DFT results

Crystal & Symmetry & System & experimental value & Method & Remark & Result \\
\hline
BiSc$_{5}$Te$_{4}$ & Immm, #71 & neutral interstitial N (N$_{i}$), 30-atom simulation cell & - & HISS & - & near-Fermi-level density of states (DOS, window half-width ≈ 0.4 eV) 0.456 states/eV per atom \\
Ru$_{3}$ZrC & Pm$\bar{3}$m, #221 & Ta incorporated on the Zr sublattice (Ta$_{Zr}$), 1 in every 8 substituted & - & DFT (PBEsol) & - & substitution energy E$_{sub}$ 0.86 eV \\
GaSc$_{4}$GeC$_{2}$ & P$\bar{6}$m2, #187 & (11$\bar{2}$0) face, 6.5 Å thick layer & - & BEEF-vdW & doubtful & near-Fermi-level density of states (DOS, window half-width ≈ 0.2 eV) 0.488 states/eV per atom \\
Ga3AlAs3Sb & R3m & (11-20) surface, 8.2 Å film & - & HSE06 hybrid DFT & - & EA 3.82 eV \\
Hf$_{5}$Sc$_{3}$P$_{8}$ & R$\bar{3}$m, #166 & - & - & PBEsol+SOC & - & near-Fermi-level density of states (DOS, window half-width ≈ 0.4 eV) 0.357 states/eV per atom \\
MnZnAsO & P4mm, #99 & neutral As self-interstitial (As$_{i}$), 32-atom simulation cell & - & EV93 & doubtful & near-Fermi-level density of states (DOS, window half-width ≈ 0.4 eV) 0.297 states/eV per atom \\
Al$_{3}$Co$_{4}$Ti$_{2}$ & P$\bar{3}$m1, #164 & - & - & DFT (PBEsol) & doubtful: the average over energy may be far from the value at the Fermi level itself, and can even change the other way & spin polarization P close to the Fermi level 14.10 % \\
RuLaGe$_{3}$ & I4mm, #107 & (100) face, 8.8 Å thick layer & - & BLYP & doubtful: it includes the strain energy of another functional's geometry & γ$_{surf}$ 0.65 J m⁻² \\
Co$_{2}$BaP$_{2}$O$_{8}$ & R$\bar{3}$, #148 & neutral P antisite on the Co site (P$_{Co}$), 52-atom simulation cell & - & HSE06 hybrid DFT & doubtful: the cells may differ in a second way, such as a distortion that only some of them made, so their differences needn't come from the stated change & calculated max. energy gap near E$_{F}$ 2.008 eV \\
Ba4Sr8MgIn3 & I4mm & - & - & PET-OMat-S (machine-learned potential) & - & volume per atom 47.3 A^3/atom \\
Rh$_{3}$IrCaSr & R3m, #160 & - & - & MS-B86bl & doubtful: it includes the strain energy of another functional's geometry & mixing enthalpy with respect to R$\bar{3}$m Ca$_{2}$IrRh$_{3}$ and R$\bar{3}$m Sr$_{2}$IrRh$_{3}$ 10.57 meV atom⁻¹ \\
Zn$_{6}$MgO$_{7}$ & Cm, #8 & - & - & HSE06 hybrid DFT & - & calculated max. energy gap near E$_{F}$ 2.691 eV; calculated HOMO-LUMO energy gap ΔE$_{HL}$ 2.691 eV \\
akimotoite (magnesium metasilicate) & R$\bar{3}$, #148 & Zn incorporated on the Mg sublattice (Zn$_{Mg}$), 1 in every 8 substituted & undoped MgSiO3 (enstatite, Pbca): band gap = 8.8 eV (300 K, normal-incidence specular reflectance) & HISS & - & calculated max. energy gap near E$_{F}$ 8.911 eV; calculated HOMO-LUMO energy gap ΔE$_{HL}$ 8.911 eV \\
InMgCa & P4/nmm, #129 & (100) face, 13.3 Å thick layer & - & DFT-LDA & - & electron work function 3.43 eV \\
Ba4Rh2AgAuN2 & I4/mmm & - & - & HSE06 hybrid DFT & - & calculated bandgap energy 0.00 eV \\
blue gold (In$_{2}$Au) & - & - & - & DFT-LDA & - & near-Fermi-level density of states (DOS, window half-width ≈ 0.4 eV) 0.308 states/eV per atom \\
Al$_{4}$GaIr$_{5}$ & P4/mmm, #123 & neutral vacancy on the Ir sublattice (V$_{Ir}$) (site 1 of 3), 40-atom supercell, referenced to the pure elements & - & HSE06 hybrid DFT & doubtful: it includes the strain energy of another functional's geometry & formation energy E$_{f}$ 1.74 eV \\
CaBi2O4 & C2/m & - & - & GW (G₀W₀@r2SCAN) & - & calculated min. direct gap 3.212 eV \\
Ti2Pd2In & - & (100) film, about 11 Å thick (on the ordered crystal's own axes), with Pt for the outermost Pd & - & r2SCAN meta-GGA & doubtful: the cells may be in different spin or electronic states, so their differences needn't come from the stated change & near-Fermi-level density of states (DOS, window half-width ≈ 0.2 eV) 0.706 states/eV per atom \\
HfTi$_{3}$ & Cmcm, #63 & - & - & DFT (PBEsol) & - & volume per atom 17.9 A^3/atom \\
Ti$_{3}$Ca$_{2}$O$_{8}$ & C2/m, #12 & (110) face, 15.7 Å thick layer & - & r2SCAN+D3(BJ) & - & ionisation energy 6.33 eV \\
Fe$_{4}$Nb$_{5}$Si$_{4}$ & I4/m, #87 & neutral Nb antisite on the Si site (Nb$_{Si}$), 26-atom simulation cell & - & HSE06 hybrid DFT & - & near-Fermi-level density of states (DOS, window half-width ≈ 0.4 eV) 0.447 states/eV per atom \\
GaZr$_{2}$N & R3m, #160 & neutral vacancy on the Ga sublattice (V$_{Ga}$), 28-atom simulation cell & - & DFT (PBEsol) & - & near-Fermi-level density of states (DOS, window half-width ≈ 0.4 eV) 0.477 states/eV per atom \\
Pd$_{2}$Pt$_{5}$Fe$_{5}$ & C2/m, #12 & (100) face, 18.1 Å thick layer & - & DFT (PBEsol) & - & near-Fermi-level density of states (DOS, window half-width ≈ 0.2 eV) 0.873 states/eV per atom; spin polarization P close to the Fermi level -42.72 %; maximum site-projected spin moment 3.128 μB \\
Nb$_{3}$Ti$_{7}$ & C2/m, #12 & (100) face, 13.0 Å thick layer & - & DFT (PBEsol) & - & electron work function 3.84 eV \\
La2PtCuGe4 & C2 & - & - & HSE06 hybrid DFT & - & near-Fermi-level density of states (DOS, window half-width ≈ 0.4 eV) 0.268 states/eV per atom \\
Zr$_{2}$Sc$_{6}$O & C2/m, #12 & (100) face, 11.6 Å thick layer & - & DFT-LDA & doubtful: it includes the strain energy of another functional's geometry & γ$_{surf}$ 1.49 J m⁻² \\
PdTe & R3m & neutral Pd interstitial, 30-atom cell, Te-rich & - & HSE06 hybrid DFT & doubtful: it includes the strain energy of another functional's geometry & formation energy E$_{f}$ 0.80 eV \\
TaLi$_{7}$O$_{6}$ & R3, #146 & Si incorporated on the Li sublattice (Si$_{Li}$) (site 3 of 3), 3.57% Si substitution & - & WC & - & total spin magnetic moment of the cell 1 μB \\
GaInSc$_{2}$N$_{4}$ & R3m, #160 & neutral In antisite on the Ga site (In$_{Ga}$), 32-atom simulation cell & - & PBE0 & - & calculated max. energy gap near E$_{F}$ 2.771 eV; calculated HOMO-LUMO energy gap ΔE$_{HL}$ 2.771 eV \\
CoMo$_{5}$Ta$_{6}$ & Immm, #71 & (001) face, 6.7 Å thick layer & - & r2SCAN+rVV10 & - & near-Fermi-level density of states (DOS, window half-width ≈ 0.2 eV) 0.915 states/eV per atom; spin polarization P close to the Fermi level -5.50 %; maximum site-projected spin moment 1.642 μB \\
WC-type ruthenium monoboride & - & Bi incorporated on the Ru sublattice (Bi$_{Ru}$), 1 in every 18 substituted & - & r2SCAN meta-GGA & - & substitution energy E$_{sub}$ 6.82 eV \\